Computed values

LDA gives S$_{3}$Se$_{2}$Zn$_{5}$ (space group #160) (uniaxial strain ε = +2.4% along [1$\bar{1}$00]) a CBM effective mass of 0.14 mₑ.

PBE gives CaO$_{6}$SrTi$_{2}$ (space group #25) ((001) in-plane biaxial strain of -1.5%, no out-of-plane cell relaxation) a CBM effective mass of 0.64 mₑ.

r2SCAN predicts that O$_{6}$Pb$_{2}$SbTa (space group #38) has a CBM effective mass of 0.63 mₑ.

rev-vdW-DF2 predicts that KLiTe (space group #129) ((001) plane strained biaxially by +1.5%) has a CBM effective mass of 0.21 mₑ.

PBE gives pre-perovskite O$_{3}$PbTi ((110) in-plane biaxial strain of -2.25%, no out-of-plane cell relaxation) a CBM effective mass of 1.17 mₑ.

LDA gives CuS$_{2}$Sc (space group #122) a CBM effective mass of 1.01 mₑ.

PBE predicts that HfO$_{4}$Zr (space group #7) ((010) in-plane biaxial strain of +2%, no out-of-plane cell relaxation) has a CBM effective mass of 1.95 mₑ.

PBEsol gives Sc3InN4 (space group C2/m) (-1% biaxial strain in the (001) plane) a CBM effective mass of 0.34 mₑ.

PBEsol predicts that Sc2AlInN4 (space group Fmmm) has a CBM effective mass of 0.46 mₑ.

PBE gives HfS$_{8}$Zr$_{3}$ (space group #215) a CBM effective mass of 0.37 mₑ.

Experimentally, SZn (phase not stated) has an electron mass of 0.28 m_e (at Γ). PBE predicts that 8H-SZn has a CBM effective mass of 0.18 mₑ.

AM05 predicts that TiSiC2 (space group P3m1) (remark: doubtful) has a CBM effective mass of 0.29 mₑ.

PBEsol predicts that AlO$_{3}$Y (space group #148) (remark: doubtful) has a CBM effective mass of 0.63 mₑ.

BLYP+D3 gives AlGa$_{3}$N$_{4}$ (space group #156) ((10$\bar{1}$0) plane strained biaxially by +1%) a CBM effective mass of 0.21 mₑ.

rSCAN gives AlCu$_{2}$GaO$_{4}$ (space group #164) (in the unit cell of Cu$_{2}$InAlO$_{4}$) a CBM effective mass of 0.50 mₑ.

When O2Sn (P42/mnm) is measured, the electron mass is 0.3 m_e (density-of-states). PBE predicts that O$_{2}$Sn (space group #152) has a CBM effective mass of 0.37 mₑ.